Ti₃Co₂Au₃ (space group P6̄2m, No. 189) by DFT (r2SCAN) -> atomic volume 15 Å³ per atom